| formula | system | functional | remark | O 1s binding energy relative to the average for oxygen in the defect-free film [eV] |
|---|---|---|---|---|
| low-density a-InGaZnO₄ model with ρ = 4.75 g·cm⁻³ | O atom (neighbours Zn at 1.92 Å (which has 3 O), Zn at 2.02 Å (4 O), Zn at 2.11 Å (4 O), In at 2.12 Å (5 O); 3.0 Å from the defect) at an O vacancy holding one H (charge +1; as H on metal; the missing O was bonded to 1 Ga and 2 Zn; nearest metals Ga at 1.8 Å, Zn at 2.1 Å, Zn at 2.8 Å, In at 3.1 Å and Ga at 3.7 Å) | r2SCAN ΔSCF | not checked against measurements; a learned potential made the glass; without the cell's charged background, about 0.2 eV higher per unit of positive charge | 0.29 |